Relaxed structures from a DFT study of Al on Zr's site next to Y on Hf's site in HfZrO4 (Pc)

They can include metastable forms and reference structures, such as a clean host or a free molecule. Learned potentials proposed many of the starting structures, and made any amorphous part.

A periodic cell (AlHf23O96YZr23), relaxed in HSE06:
144
Lattice="-5.2703 -10.0914 5.0721 -5.2277 5.0457 -10.1443 5.2845 -5.0457 -10.1443" pbc="T T T"
Zr -0.14 -1.22 -17.73
O -1.301 -4.79 -16.471
O -1.365 0.192 -16.471
O -0.67 -2.176 -15.917
Y -2.413 -6.236 -15.175
Hf 0.212 -3.921 -15.15
Hf -2.401 -1.175 -15.211
O -3.774 -0.164 -13.957
O -3.828 -5.148 -13.871
O -1.155 0.189 -13.943
O -1.061 -4.906 -13.753
O -4.318 -7.82 -13.48
O -4.515 -2.829 -13.42
O 0.755 -2.813 -13.404
O -1.89 -2.172 -13.413
O -1.511 -7.409 -13.312
Zr -5.354 -6.194 -12.672
Zr 2.495 -3.868 -12.683
Zr -2.737 -3.845 -12.653
Zr -0.121 -1.175 -12.674
Zr -2.748 1.177 -12.678
Zr -2.791 -9.031 -12.637
Al -0.32 -5.998 -12.313
O 1.134 -5.226 -11.499
O -4.007 -10.277 -11.409
O -1.372 -9.906 -11.38
O -4.012 -5.233 -11.354
O 3.842 -4.885 -11.394
O -4.004 -0.186 -11.406
O -1.387 0.19 -11.399
O -1.428 -4.861 -11.321
O -3.31 -7.908 -10.891
O -5.931 -7.24 -10.882
O -3.321 -2.838 -10.869
O -5.951 -2.201 -10.876
O -0.697 -2.187 -10.864
O -3.331 2.176 -10.871
O -0.683 -7.153 -10.805
O 1.932 -2.873 -10.842
Hf 2.801 -6.224 -10.152
Hf -2.425 -11.297 -10.115
Hf -5.057 -8.913 -10.134
Hf 0.184 -8.87 -10.13
Hf -2.455 -6.238 -10.079
Hf -5.046 -3.858 -10.12
Hf 0.194 -3.859 -10.127
Hf -2.422 -1.167 -10.133
Hf -5.044 1.167 -10.127
O -3.797 -10.258 -8.879
O -1.172 -9.902 -8.861
O 1.455 -5.209 -8.909
O -6.408 -4.886 -8.88
O 4.087 -4.865 -8.862
O -3.794 -0.164 -8.885
O -6.443 0.177 -8.881
O -1.162 0.187 -8.87
O -3.796 -5.211 -8.825
O -1.175 -4.847 -8.822
O -1.891 -12.278 -8.351
O -4.522 -7.905 -8.357
O 3.339 -7.225 -8.357
O -4.504 -2.847 -8.354
O -7.164 -2.196 -8.386
O -4.538 2.18 -8.356
O 0.728 -7.889 -8.342
O -7.162 -7.235 -8.348
O -1.91 -7.228 -8.305
O 0.748 -2.848 -8.335
O -1.899 -2.167 -8.323
Zr -0.127 -11.265 -7.602
Zr -2.761 -8.92 -7.585
Zr 2.495 -8.919 -7.58
Zr -5.394 -6.243 -7.607
Zr -0.146 -6.225 -7.589
Zr -8.032 -3.856 -7.608
Zr 2.503 -3.862 -7.611
Zr -2.766 -3.837 -7.567
Zr -5.397 -1.169 -7.608
Zr -0.131 -1.176 -7.596
Zr -2.772 1.188 -7.585
O 1.181 -10.213 -6.355
O 1.233 -5.22 -6.35
O -4.011 -0.203 -6.352
O -4.026 -10.272 -6.326
O -1.416 -9.916 -6.316
O -9.314 -5.301 -6.334
O -4.047 -5.242 -6.304
O -6.665 -4.903 -6.337
O -1.413 -4.853 -6.292
O -1.381 0.202 -6.33
O -5.972 -2.284 -5.967
O -8.639 -2.964 -5.876
O -0.709 -12.291 -5.802
O -3.34 -7.88 -5.794
O 1.913 -7.88 -5.794
O -5.98 -7.254 -5.805
O -0.732 -7.214 -5.773
O 1.93 -2.852 -5.799
O -0.707 -2.193 -5.798
O -3.353 2.207 -5.821
O -3.378 -2.856 -5.737
Hf 0.199 -13.976 -5.086
Hf -2.435 -11.281 -5.059
Hf -5.065 -8.913 -5.069
Hf 0.181 -8.898 -5.062
Hf -7.71 -6.253 -5.07
Hf -5.15 -3.888 -5.147
Hf 0.193 -3.868 -5.077
Hf -2.454 -1.154 -5.081
Hf -2.46 -6.194 -5.036
O -3.679 -0.03 -3.905
O -3.811 -10.256 -3.798
O -1.199 -9.894 -3.798
O -9.102 -5.255 -3.802
O -3.83 -4.987 -3.766
O -6.463 -4.883 -3.807
O -1.16 -4.867 -3.778
O -1.132 0.141 -3.795
O -1.854 -12.284 -3.271
O -4.526 -7.849 -3.305
O -7.179 -7.218 -3.257
O 0.682 -2.871 -3.27
O -5.337 -2.472 -3.266
O -2.057 -2.188 -3.261
O -1.948 -7.182 -3.246
Zr -2.771 -8.903 -2.531
Zr -5.406 -6.22 -2.508
Zr -0.124 -6.241 -2.525
Zr -0.164 -1.2 -2.528
Zr -2.657 -3.9 -2.428
O -4.026 -10.274 -1.265
O -1.403 -9.906 -1.267
O -4.031 -5.215 -1.25
O -1.385 -4.89 -1.232
O -3.385 -2.842 -0.765
O -0.776 -2.247 -0.761
O -3.358 -7.902 -0.747
O -5.975 -7.237 -0.736
Hf -2.443 -11.265 -0.002
Hf -5.078 -8.929 0.006
Hf -2.471 -6.247 0.02
O -3.811 -10.27 1.26
O -3.831 -5.21 1.268
O -4.556 -7.894 1.768

A periodic cell (AlHf23O96YZr23, charge -2), relaxed in HSE06:
144
Lattice="-5.2703 -10.0914 5.0721 -5.2277 5.0457 -10.1443 5.2845 -5.0457 -10.1443" pbc="T T T"
Zr -0.111 -1.195 -17.735
O -1.367 0.202 -16.478
O -1.385 -4.78 -16.446
O -0.664 -2.173 -15.925
Hf -2.348 -6.204 -15.164
Hf 0.223 -3.91 -15.175
Hf -2.395 -1.178 -15.229
O -3.775 -0.178 -13.97
O -3.761 -5.206 -13.93
O -1.043 -4.976 -13.883
O -1.159 0.17 -13.948
O -4.509 -7.905 -13.402
O -1.824 -7.256 -13.372
O -4.516 -2.866 -13.404
O 0.748 -2.829 -13.414
O -1.884 -2.206 -13.438
Zr -2.743 -8.919 -12.666
Zr -5.368 -6.224 -12.67
Zr -2.71 -3.884 -12.667
Zr 2.505 -3.892 -12.692
Zr -0.122 -1.19 -12.679
Zr -2.743 1.179 -12.688
Al -0.29 -6.351 -12.458
O 1.15 -5.308 -11.535
O -4.023 -10.262 -11.393
O -1.399 -9.916 -11.36
O -4.016 -5.23 -11.399
O -1.396 -4.938 -11.415
O 3.853 -4.874 -11.405
O -4.009 -0.189 -11.43
O -1.386 0.172 -11.403
O -3.326 -7.903 -10.851
O -5.932 -7.224 -10.868
O -3.307 -2.87 -10.876
O 1.927 -2.902 -10.854
O -5.948 -2.174 -10.88
O -0.706 -2.234 -10.906
O -3.336 2.195 -10.9
O -0.704 -7.238 -10.838
Hf 2.81 -6.221 -10.157
Hf 0.189 -3.941 -10.214
Hf -5.062 1.168 -10.167
Hf -2.442 -11.283 -10.123
Hf -5.055 -8.908 -10.131
Hf 0.173 -8.91 -10.115
Hf -2.448 -6.225 -10.125
Hf -5.058 -3.857 -10.145
Hf -2.419 -1.189 -10.143
O -3.802 -10.256 -8.865
O -3.815 -5.209 -8.878
O 1.43 -5.238 -8.926
O -6.41 -4.861 -8.87
O -1.183 -4.869 -8.887
O 4.064 -4.863 -8.878
O -3.8 -0.166 -8.92
O -6.452 0.202 -8.884
O -1.159 0.15 -8.885
O -1.182 -9.908 -8.843
O -7.144 -7.243 -8.357
O 0.727 -2.882 -8.368
O -4.528 -2.841 -8.367
O -7.172 -2.182 -8.401
O -1.891 -2.18 -8.352
O -4.547 2.185 -8.376
O -1.9 -12.276 -8.336
O -4.536 -7.909 -8.317
O 0.691 -7.923 -8.294
O -1.923 -7.221 -8.319
O 3.329 -7.197 -8.312
Zr -0.132 -11.271 -7.589
Zr -2.769 -8.905 -7.576
Zr 2.476 -8.899 -7.596
Zr -5.383 -6.206 -7.57
Zr -0.157 -6.223 -7.601
Zr -2.779 -3.851 -7.586
Zr 2.481 -3.87 -7.628
Zr -8.001 -3.838 -7.576
Zr -5.416 -1.166 -7.627
Zr -0.117 -1.206 -7.611
Zr -2.783 1.168 -7.604
O 1.24 -5.228 -6.361
O -4.048 -0.167 -6.385
O -4.029 -10.297 -6.319
O 1.226 -10.268 -6.309
O -1.406 -9.919 -6.313
O -3.964 -5.279 -6.34
O -9.307 -5.214 -6.316
O -6.714 -4.932 -6.347
O -1.375 -4.844 -6.338
O -1.383 0.198 -6.338
O -3.274 -2.793 -5.853
O -6.048 -2.107 -5.936
O -3.349 2.225 -5.85
O -0.715 -12.291 -5.789
O -3.326 -7.921 -5.759
O 1.906 -7.884 -5.79
O -5.966 -7.254 -5.784
O -0.722 -7.227 -5.79
O -8.583 -2.852 -5.752
O 1.945 -2.856 -5.815
O -0.647 -2.179 -5.808
Hf 0.187 -13.962 -5.058
Hf -2.448 -11.295 -5.067
Hf -5.068 -8.918 -5.057
Hf 0.187 -8.9 -5.057
Hf -2.461 -6.18 -5.056
Hf 0.196 -3.874 -5.08
Hf -2.406 -1.159 -5.079
Hf -7.71 -6.235 -5.049
Y -5.114 -3.77 -4.968
O -3.634 -0.002 -3.956
O -3.804 -10.278 -3.797
O -1.179 -9.925 -3.801
O -9.102 -5.234 -3.794
O -1.175 -4.87 -3.827
O -1.092 0.168 -3.792
O -3.797 -5.206 -3.718
O -6.524 -4.94 -3.723
O -1.914 -12.273 -3.262
O -4.551 -7.919 -3.258
O -7.168 -7.281 -3.277
O -1.919 -7.233 -3.268
O 0.731 -2.865 -3.287
O -1.878 -2.171 -3.284
O -4.527 -2.661 -3.04
Zr -2.775 -8.906 -2.533
Zr -5.415 -6.237 -2.504
Zr -0.163 -6.22 -2.55
Zr -2.855 -3.763 -2.489
Zr -0.125 -1.187 -2.527
O -4.024 -10.274 -1.254
O -1.407 -9.9 -1.256
O -1.417 -4.847 -1.276
O -4.071 -5.221 -1.219
O -3.348 -7.884 -0.744
O -5.976 -7.24 -0.701
O -0.733 -2.193 -0.731
O -3.32 -2.907 -0.596
Hf -2.442 -11.268 0.01
Hf -5.06 -8.915 0.011
Hf -2.468 -6.194 -0.017
O -3.781 -10.256 1.283
O -3.841 -5.233 1.292
O -4.553 -7.905 1.822

A periodic cell (AlHf23O96YZr23, charge -2), relaxed in HSE06:
144
Lattice="-5.2703 -10.0914 5.0721 -5.2277 5.0457 -10.1443 5.2845 -5.0457 -10.1443" pbc="T T T"
Zr -0.107 -1.187 -17.727
O -1.372 -4.791 -16.5
O -1.367 0.203 -16.473
O -0.664 -2.16 -15.907
Hf -2.355 -6.167 -15.166
Hf 0.211 -3.898 -15.185
Hf -2.403 -1.176 -15.214
O -1.219 -4.782 -13.98
O -3.789 -0.17 -13.967
O -3.819 -5.235 -13.924
O -1.164 0.188 -13.945
O -4.501 -7.908 -13.385
O -4.52 -2.873 -13.402
O 0.733 -2.837 -13.405
O -1.919 -2.143 -13.384
O -1.785 -7.194 -13.326
Zr -2.738 -8.895 -12.662
Zr -5.377 -6.217 -12.669
Zr -2.715 -3.893 -12.691
Zr 2.489 -3.902 -12.695
Zr -0.134 -1.188 -12.675
Zr -2.746 1.179 -12.682
Al -0.25 -6.441 -12.325
O 1.164 -5.347 -11.508
O -1.363 -4.983 -11.451
O -4.012 -10.252 -11.392
O -1.389 -9.909 -11.353
O -4.007 -5.23 -11.394
O 3.85 -4.873 -11.402
O -4.005 -0.195 -11.426
O -1.383 0.177 -11.394
O -5.932 -7.221 -10.855
O -3.296 -2.885 -10.851
O 1.926 -2.917 -10.852
O -5.941 -2.178 -10.872
O -0.701 -2.236 -10.889
O -3.332 2.193 -10.888
O -3.317 -7.9 -10.838
O -0.696 -7.26 -10.746
Hf 0.19 -3.944 -10.207
Hf -5.058 1.165 -10.164
Hf -2.442 -11.278 -10.119
Hf 0.191 -8.951 -10.091
Hf -5.055 -8.906 -10.127
Hf -2.456 -6.216 -10.115
Hf 2.814 -6.227 -10.148
Hf -5.052 -3.86 -10.138
Hf -2.42 -1.195 -10.141
O -3.807 -10.258 -8.861
O -3.821 -5.213 -8.87
O 1.427 -5.243 -8.915
O -6.418 -4.86 -8.865
O -1.193 -4.862 -8.893
O 4.065 -4.864 -8.873
O -3.804 -0.169 -8.915
O -6.452 0.197 -8.898
O -1.166 0.153 -8.876
O -1.186 -9.917 -8.83
O 0.722 -2.886 -8.361
O -7.174 -2.184 -8.381
O -4.55 2.185 -8.367
O -1.91 -12.284 -8.327
O -4.542 -7.91 -8.306
O 0.684 -7.936 -8.268
O -7.153 -7.235 -8.342
O -1.94 -7.209 -8.289
O 3.332 -7.194 -8.298
O -4.536 -2.85 -8.348
O -1.898 -2.176 -8.337
Zr -0.139 -11.281 -7.574
Zr -2.776 -8.904 -7.567
Zr 2.476 -8.896 -7.598
Zr -5.388 -6.205 -7.562
Zr -0.164 -6.226 -7.599
Zr 2.477 -3.875 -7.619
Zr -8.009 -3.842 -7.568
Zr -2.785 -3.848 -7.577
Zr -5.419 -1.16 -7.621
Zr -0.123 -1.207 -7.604
Zr -2.783 1.169 -7.604
O 1.236 -5.231 -6.353
O -4.038 -0.164 -6.382
O -4.031 -10.299 -6.312
O 1.231 -10.269 -6.304
O -1.409 -9.923 -6.305
O -3.967 -5.277 -6.332
O -9.31 -5.217 -6.31
O -6.714 -4.924 -6.338
O -1.376 -4.842 -6.335
O -1.383 0.204 -6.332
O -6.037 -2.079 -5.897
O -0.716 -12.288 -5.774
O 1.915 -7.895 -5.77
O -5.964 -7.247 -5.771
O -0.721 -7.223 -5.778
O 1.941 -2.857 -5.807
O -3.276 -2.793 -5.836
O -0.654 -2.173 -5.796
O -3.347 2.231 -5.844
O -3.328 -7.925 -5.746
O -8.579 -2.852 -5.734
Hf -2.457 -11.297 -5.061
Hf 0.178 -8.906 -5.055
Hf -2.465 -6.181 -5.052
Hf 0.19 -3.871 -5.076
Hf -2.42 -1.149 -5.075
Hf 0.191 -13.961 -5.049
Hf -5.074 -8.92 -5.05
Hf -7.712 -6.23 -5.042
Y -5.115 -3.765 -4.958
O -3.692 -0.032 -3.936
O -3.816 -10.284 -3.791
O -1.205 -9.918 -3.797
O -9.101 -5.229 -3.787
O -1.183 -4.867 -3.822
O -1.121 0.173 -3.791
O -3.801 -5.212 -3.713
O -6.532 -4.923 -3.715
O -1.916 -12.277 -3.257
O -7.169 -7.272 -3.269
O -1.923 -7.229 -3.255
O 0.722 -2.865 -3.275
O -1.895 -2.168 -3.274
O -4.555 -7.922 -3.244
O -4.532 -2.707 -2.978
Zr -2.78 -8.909 -2.528
Zr -5.418 -6.232 -2.502
Zr -0.162 -6.222 -2.549
Zr -2.836 -3.784 -2.477
Zr -0.137 -1.185 -2.524
O -1.405 -9.902 -1.252
O -1.406 -4.856 -1.275
O -4.026 -10.277 -1.248
O -4.053 -5.245 -1.212
O -3.343 -7.899 -0.723
O -5.973 -7.234 -0.691
O -0.732 -2.195 -0.727
O -3.307 -2.928 -0.566
Hf -2.444 -11.267 0.018
Hf -5.065 -8.917 0.015
Hf -2.459 -6.206 -0.01
O -3.797 -10.259 1.288
O -3.842 -5.247 1.302
O -4.563 -7.914 1.837

A periodic cell (AlHf23O96YZr23), relaxed in DD-r2SCAN (20.5% exact exchange):
144
Lattice="-5.2573 -10.0683 5.0593 -5.2122 5.0342 -10.1186 5.2723 -5.0342 -10.1186" pbc="T T T"
Zr -0.138 -1.216 -17.685
O -1.291 -4.776 -16.429
O -1.353 0.195 -16.429
O -0.665 -2.167 -15.864
Hf -2.396 -1.17 -15.173
Y -2.406 -6.226 -15.133
Hf 0.211 -3.914 -15.111
O -3.773 -0.172 -13.924
O -1.161 0.196 -13.91
O -3.822 -5.14 -13.836
O -1.057 -4.896 -13.718
O -4.306 -7.805 -13.443
O -4.512 -2.833 -13.373
O 0.746 -2.816 -13.359
O -1.892 -2.158 -13.371
O -1.491 -7.387 -13.26
Zr 2.489 -3.862 -12.651
Zr -2.781 -9.011 -12.607
Zr -5.339 -6.178 -12.639
Zr -2.727 -3.837 -12.619
Zr -0.12 -1.171 -12.643
Zr -2.741 1.173 -12.646
Al -0.315 -5.989 -12.281
O 1.137 -5.223 -11.469
O -3.989 -10.256 -11.38
O -1.361 -9.879 -11.351
O 3.84 -4.871 -11.365
O -3.988 -0.189 -11.376
O -1.376 0.192 -11.369
O -3.994 -5.223 -11.324
O -1.416 -4.851 -11.294
O -3.298 -7.891 -10.855
O -5.912 -7.22 -10.842
O -0.676 -7.133 -10.766
O 1.929 -2.872 -10.801
O -3.309 -2.836 -10.828
O -5.933 -2.19 -10.835
O -0.694 -2.18 -10.825
O -3.32 2.166 -10.831
Hf -2.42 -11.27 -10.09
Hf -5.045 -8.895 -10.108
Hf 0.181 -8.853 -10.102
Hf -2.449 -6.221 -10.054
Hf 2.79 -6.207 -10.128
Hf -5.035 -3.851 -10.095
Hf 0.191 -3.854 -10.103
Hf -2.418 -1.162 -10.107
Hf -5.034 1.163 -10.103
O -3.796 -10.242 -8.859
O 1.441 -5.206 -8.888
O -6.401 -4.867 -8.86
O -3.794 -0.171 -8.865
O -6.436 0.186 -8.862
O -1.169 0.194 -8.85
O -1.179 -9.873 -8.841
O -3.796 -5.207 -8.806
O -1.182 -4.828 -8.804
O 4.069 -4.845 -8.842
O -7.155 -2.179 -8.355
O -1.895 -12.24 -8.321
O -4.519 -7.898 -8.326
O 0.716 -7.883 -8.308
O -7.152 -7.208 -8.317
O -1.914 -7.201 -8.274
O 3.321 -7.197 -8.326
O -4.501 -2.851 -8.323
O 0.736 -2.854 -8.303
O -1.904 -2.151 -8.291
O -4.535 2.165 -8.327
Zr -0.128 -11.239 -7.582
Zr -2.754 -8.901 -7.566
Zr 2.487 -8.9 -7.56
Zr -5.381 -6.228 -7.587
Zr -0.146 -6.209 -7.57
Zr -8.01 -3.851 -7.591
Zr 2.495 -3.855 -7.592
Zr -5.385 -1.164 -7.591
Zr -0.132 -1.172 -7.576
Zr -2.766 1.184 -7.567
Zr -2.76 -3.83 -7.549
O -4.009 -10.254 -6.309
O 1.182 -10.193 -6.337
O -1.406 -9.891 -6.299
O -9.283 -5.295 -6.319
O -4.03 -5.232 -6.286
O 1.236 -5.212 -6.333
O -6.642 -4.891 -6.322
O -1.403 -4.839 -6.277
O -3.995 -0.206 -6.336
O -1.373 0.204 -6.313
O -8.612 -2.966 -5.851
O -5.952 -2.277 -5.943
O -0.706 -12.261 -5.775
O -3.33 -7.866 -5.766
O 1.909 -7.866 -5.766
O -5.963 -7.235 -5.777
O 1.926 -2.849 -5.772
O -0.703 -2.184 -5.769
O -3.344 2.198 -5.795
O -0.729 -7.194 -5.745
O -3.365 -2.854 -5.709
Hf 0.196 -13.948 -5.076
Hf -5.054 -8.896 -5.056
Hf -7.693 -6.236 -5.058
Hf -5.136 -3.879 -5.132
Hf 0.19 -3.862 -5.064
Hf -2.451 -1.149 -5.068
Hf -2.431 -11.254 -5.047
Hf 0.179 -8.879 -5.048
Hf -2.455 -6.177 -5.024
O -3.677 -0.036 -3.895
O -3.81 -10.242 -3.791
O -1.205 -9.866 -3.791
O -9.088 -5.248 -3.795
O -3.831 -4.987 -3.756
O -6.455 -4.863 -3.801
O -1.169 -4.847 -3.773
O -1.139 0.149 -3.788
O -1.859 -12.246 -3.252
O -4.525 -7.845 -3.286
O 0.671 -2.876 -3.251
O -7.17 -7.189 -3.238
O -1.955 -7.154 -3.227
O -5.301 -2.474 -3.248
O -2.058 -2.17 -3.241
Zr -2.766 -8.883 -2.525
Zr -5.392 -6.204 -2.503
Zr -0.127 -6.223 -2.521
Zr -0.166 -1.196 -2.525
Zr -2.659 -3.889 -2.424
O -4.011 -10.253 -1.261
O -1.394 -9.879 -1.262
O -4.017 -5.206 -1.246
O -1.38 -4.873 -1.232
O -3.349 -7.887 -0.733
O -5.959 -7.216 -0.722
O -3.375 -2.841 -0.747
O -0.774 -2.237 -0.747
Hf -2.44 -11.237 -0.002
Hf -5.069 -8.91 0.005
Hf -2.468 -6.229 0.019
O -3.812 -10.256 1.254
O -3.832 -5.206 1.263
O -4.555 -7.889 1.774

A periodic cell (AlHf23O96YZr23, charge -2), relaxed in DD-r2SCAN (20.5% exact exchange):
144
Lattice="-5.2573 -10.0683 5.0593 -5.2122 5.0342 -10.1186 5.2723 -5.0342 -10.1186" pbc="T T T"
Zr -0.1 -1.183 -17.687
O -1.352 -4.775 -16.473
O -1.35 0.206 -16.436
O -0.654 -2.149 -15.856
Hf 0.215 -3.891 -15.155
Hf -2.394 -1.172 -15.18
Hf -2.345 -6.146 -15.135
O -1.242 -4.737 -13.97
O -3.819 -5.235 -13.896
O -3.786 -0.178 -13.94
O -1.165 0.196 -13.919
O -4.512 -2.879 -13.363
O 0.725 -2.845 -13.364
O -4.492 -7.901 -13.345
O -1.772 -7.159 -13.283
O -1.923 -2.12 -13.338
Zr -2.706 -3.885 -12.666
Zr 2.483 -3.9 -12.669
Zr -0.13 -1.184 -12.65
Zr -2.734 1.174 -12.656
Zr -2.724 -8.871 -12.637
Zr -5.36 -6.202 -12.643
Al -0.235 -6.439 -12.278
O 1.175 -5.348 -11.478
O -3.987 -10.231 -11.369
O -3.985 -5.222 -11.371
O -1.341 -4.976 -11.436
O 3.852 -4.859 -11.378
O -3.981 -0.2 -11.402
O -1.366 0.181 -11.37
O -1.371 -9.881 -11.331
O -0.692 -2.229 -10.854
O -3.315 2.183 -10.853
O -3.3 -7.886 -10.803
O -5.91 -7.201 -10.818
O -3.28 -2.884 -10.812
O 1.929 -2.918 -10.817
O -5.917 -2.171 -10.837
O -0.684 -7.24 -10.703
Hf 0.192 -3.938 -10.187
Hf -2.432 -11.25 -10.1
Hf -5.039 -8.889 -10.108
Hf 0.197 -8.937 -10.072
Hf -2.447 -6.198 -10.097
Hf 2.81 -6.213 -10.127
Hf -5.037 -3.855 -10.117
Hf -2.41 -1.191 -10.123
Hf -5.041 1.16 -10.144
O -3.817 -5.212 -8.856
O 1.418 -5.241 -8.899
O -6.409 -4.842 -8.85
O -1.197 -4.843 -8.881
O 4.05 -4.847 -8.859
O -3.799 -0.178 -8.901
O -6.44 0.203 -8.888
O -1.169 0.16 -8.862
O -3.802 -10.243 -8.847
O -1.188 -9.889 -8.817
O -7.159 -2.168 -8.355
O -1.911 -12.248 -8.3
O -4.536 -7.905 -8.279
O -7.14 -7.208 -8.316
O -1.941 -7.18 -8.262
O 3.319 -7.166 -8.269
O -4.529 -2.857 -8.32
O 0.714 -2.892 -8.335
O -1.899 -2.16 -8.311
O -4.542 2.167 -8.34
O 0.676 -7.932 -8.24
Zr -0.136 -11.257 -7.561
Zr -2.765 -8.886 -7.555
Zr 2.474 -8.878 -7.588
Zr -0.159 -6.211 -7.587
Zr 2.474 -3.869 -7.606
Zr -7.984 -3.836 -7.554
Zr -2.774 -3.842 -7.565
Zr -5.401 -1.155 -7.61
Zr -0.12 -1.204 -7.589
Zr -2.77 1.163 -7.592
Zr -5.372 -6.191 -7.549
O -4.013 -0.17 -6.371
O -4.009 -10.281 -6.302
O 1.242 -10.252 -6.294
O -1.393 -9.897 -6.295
O -3.945 -5.27 -6.322
O -9.274 -5.209 -6.299
O 1.244 -5.225 -6.342
O -6.687 -4.91 -6.326
O -1.361 -4.829 -6.326
O -1.368 0.207 -6.321
O -6.015 -2.065 -5.878
O -0.707 -12.256 -5.751
O -0.713 -7.204 -5.755
O 1.941 -2.855 -5.784
O -3.257 -2.793 -5.814
O -0.647 -2.163 -5.772
O -3.333 2.22 -5.822
O -3.312 -7.913 -5.723
O 1.916 -7.883 -5.748
O -5.942 -7.227 -5.748
O -8.549 -2.851 -5.709
Hf -2.449 -11.271 -5.054
Hf 0.19 -3.864 -5.068
Hf -2.415 -1.143 -5.067
Hf 0.193 -13.933 -5.042
Hf -5.058 -8.903 -5.044
Hf 0.18 -8.891 -5.049
Hf -7.69 -6.214 -5.035
Hf -2.455 -6.168 -5.046
Y -5.1 -3.757 -4.952
O -3.699 -0.048 -3.927
O -3.812 -10.27 -3.79
O -1.21 -9.888 -3.797
O -9.082 -5.225 -3.785
O -1.189 -4.846 -3.819
O -1.129 0.18 -3.791
O -3.796 -5.21 -3.712
O -6.52 -4.905 -3.713
O -7.155 -7.244 -3.254
O 0.713 -2.871 -3.26
O -1.897 -2.152 -3.259
O -1.917 -12.239 -3.244
O -4.549 -7.917 -3.231
O -1.923 -7.202 -3.241
O -4.525 -2.718 -2.955
Zr -2.771 -8.891 -2.528
Zr -5.4 -6.216 -2.503
Zr -0.157 -6.207 -2.55
Zr -2.819 -3.784 -2.477
Zr -0.136 -1.18 -2.525
O -4.005 -10.258 -1.251
O -1.392 -9.877 -1.255
O -1.39 -4.844 -1.278
O -4.029 -5.24 -1.215
O -3.33 -7.888 -0.713
O -5.951 -7.213 -0.681
O -0.724 -2.187 -0.718
O -3.289 -2.931 -0.553
Hf -2.437 -11.24 0.012
Hf -5.051 -8.9 0.009
Hf -2.45 -6.193 -0.016
O -3.796 -10.245 1.276
O -3.84 -5.246 1.289
O -4.558 -7.909 1.839
